With r2SCAN meta-GGA, we obtain for the point defect Zr_{Hf} in GeHfMo (P31m, no. 157) (1 in 9) a substitutional energy of -0.13 eV.

Calculations on Li2AlGaSe4 (C2) with HSE06 hybrid DFT yield an a-axis lattice constant of 8.300 Å, a length of lattice vector b of 10.80 Å, a c of 5.872 Å, a crystallographic density Dx of 3.803 g/cm^3, a mean NN distance of 2.436 Å and an average distance from Ga to its 4 nearest neighbors of 2.417 Å.

Calculations on the point defect O_{Cl} in Cl6K3Y (R-3, no. 148) (1 in 24) with HSE06 hybrid DFT yield an a-axis lattice constant of 7.798 Å, a c of 18.79 Å, a mean dopant–nearest-neighbour distance of 2.200 Å and a relative variation of the volume per atom of -1.190 %.

Calculations on the point defect In_{Cd} (site 1 of 5) in Cd5Se6Zn (P1, no. 1) (1 in 10) with vdW-DF2 (remark: doubtful: it includes the strain energy of another functional's geometry) yield a substitutional energy of 0.59 eV.